First-principles data

- the reactant complex of the gas-phase ligand exchange MoO2F2 + Al(CH3)3 → MoO2(CH3)F + Al(CH3)2F, singlet: PBE0-D3(BJ)//ωB97X-D3(BJ) (remark: not checked against measurements) enthalpy change from the free reactants at 298 K -54.6 kJ/mol
- silver (Ag) [Fm-3m, no. 225], Ru substituting for Ag at the unstable stacking fault for 1/6[11-2] slip on (111): PBEsol on r2SCAN geometries (remark: not checked against measurements; this method finds another magnetic state) E_seg at the site nearest the fault plane, negative for binding 0.102 eV, ΔE_seg (most favorable site near the fault, negative = segregation favored) 0.004 eV
- AlH(CH3)* → Al(CH3)* + H* on the Al-terminated Al3Ta(110) surface: RPBE//rev-vdW-DF2 (remark: the top lies below the separated reactants or products) activation energy from the adsorbed reactant 0.41 eV
- gas-phase reaction In(OMe)3 + HF → InF(OMe)2 + MeOH: CCSD(T)//PBE0-D3(BJ) (remark: not checked against measurements) enthalpy change of the reaction at 298 K -29.6 kJ/mol
- gas-phase dissociation SiMeCl3 → SiCl3 + CH3: B2GP-PLYP-D3(BJ)//ωB97X-D3(BJ) (remark: not checked against measurements) ΔE_diss(0 K) 3.93 eV
- sinoite (disilicon dinitride oxide), O_{N}-V_{Si} pair, charge 0, spin 1/2, about C1 symmetry, nucleus: Si with 2 O at 1.66 to 1.78 Å and 3 N at 1.81 to 1.94 Å, part of the defect, 1.93 Å from the atom with the most spin: HSE net spin within the atom's Voronoi cell -0.001 electrons, spin-up minus spin-down s occupation in the atom's PAW sphere -0.001 electrons, p-projected spin magnetization within the atom's PAW sphere -0.003 electrons
- gas-phase dissociative ionization e⁻ + Ta(NtBu)(NEtMe)3 → Ta(NEtMe)3⁺ + NtBu + 2 e⁻: ωB97M-V//ωB97X-D3(BJ) (remark: not checked against measurements) thermochemical onset at 0 K 11.02 eV
- bare Ru(0001), reaction Ru(tmm)(CO)3 → Ru(tmm)(CO)3* (between the inhibitors; Ru(tmm)(CO)3 = tricarbonyl(trimethylenemethane)ruthenium) at a full inhibitor layer of 1,2,4-triazole (bound by triazole → C2H3N3*; 3.8 per nm²), less one molecule per cell,, 1.57 nm² cell: optB88-vdW//r2SCAN+rVV10 (remark: not checked against measurements; the inhibitors move aside, over an unknown barrier; the top may be a constrained point on the way into the layer) transition-state energy referenced to the reactants at infinite separation -0.40 eV, ETS − EIS, with the adsorbed state as initial state (IS) 0.52 eV
- CH2CH/TiN(100) with mixed N/Ti termination: RPBE//rev-vdW-DF2 (remark: the same calculation in rev-vdW-DF2 missed its lab check) reaction energy of formation from gaseous CH4 and gaseous H2 3.13 eV
- vacancy-compensated Sc-doped Pca2₁ ZrO2, Sc on 6.25% of cation sites and vacancies on 1.56% of O sites, in-plane lattice fixed to the polar phase's (111) plane at 0% biaxial strain, most stable orientation of this phase, one Zr30Sc2O63 special quasirandom structure: r2SCAN+rVV10 cell volume divided by the number of cation sites 33.90 Å³, mean in-plane stress (tensile positive) 0.1 GPa
- 3C-silicon carbide, B_{C}-B_{Si} pair, lowest formation energy configuration for each q: HSE (remark: not checked against measurements) ΔEf (q = 0) at a hydrostatic volume change ΔV/V0 = -1.5% -4 meV, ΔEf (q = 0) at a hydrostatic volume change ΔV/V0 = +1.5% -3 meV, change in defect formation energy at -2% biaxial strain in the (001) plane, most favorable orientation, charge state 0 -53 meV, change in defect formation energy at +2% biaxial strain in the (001) plane, most favorable orientation, charge state 0 -37 meV, strain-induced shift in formation energy for the lowest-energy defect orientation, uniaxial stress along [110], -1% strain, q = 0 -14 meV, strain-induced shift in formation energy for the lowest-energy defect orientation, uniaxial stress along [110], +1% strain, q = 0 -1 meV
- O-doped rock-salt (Fm3̄m) Ga0.75Sc0.25N with 6.25% O on the anion sublattice and 2.08% charge-compensating vacancies on the cation sublattice, zero pressure, one Ga35Sc12N45O3 SQS: r2SCAN+rVV10 effective coordination number of gallium 5.8, average length of bonds to Ga 2.116 Å, effective coordination number of scandium 5.9, average length of bonds to Sc 2.185 Å, effective coordination number of nitrogen 5.8, average length of bonds to N 2.132 Å
- bare α-Al2O3(0001), C atom (bonded to H and 2 C, and to Al of the surface) of intact adsorbed thiophene, coverage 0.73 per nm²: r2SCAN ΔSCF on r2SCAN+rVV10 geometries (remark: not checked against measurements) core-level C 1s binding-energy shift (relative to C bonded to H and 2 C in gaseous thiophene) 0.28 eV, initial-state part of the C 1s shift (relative to C bonded to H and 2 C in gaseous thiophene) 1.20 eV, final-state (screening) part of the C 1s shift (relative to C bonded to H and 2 C in gaseous thiophene) -0.92 eV
- the gas-phase ion-pair formation e⁻ + Si(NMe2)(OH) → Si(NMe2)⁺ + OH⁻ + e⁻: r2SCAN-D4//ωB97X-D3(BJ) (remark: not checked against measurements) thermochemical onset at 0 K 9.93 eV
- amorphous In-Ga-Zn oxide (In:Ga:Zn = 2:1:1), O atom (neighbours Zn at 1.86 Å (which has 3 O), In at 2.21 Å (6 O), In at 2.22 Å (5 O), In at 2.29 Å (5 O); 2.74 Å from the defect) at an O vacancy (charge +1; the missing O was bonded to 3 In and 1 Zn; nearest metals In at 2.0 Å, Zn at 2.1 Å, In at 2.3 Å, In at 2.3 Å and In at 3.7 Å): LAK on r2SCAN geometries (remark: a learned potential made the glass; it may ionize in a larger cell; this form is never the stable one in HSE06) s-like net spin within the atom's PAW radius 0.008 electrons, p-projected spin density integrated over the atomic PAW sphere 0.051 electrons
- wurtzite GaN co-doped with Ca (12.5% of cation sites) and Zr (12.5% of cation sites), zero external stress, single Ga36Ca6Zr6N48 SQS cell, lowest-lying free (unconstrained) switching path found, 48-f.u. cell: r²SCAN (remark: not checked against measurements) ferroelectric switching energy barrier 71.9 meV per formula unit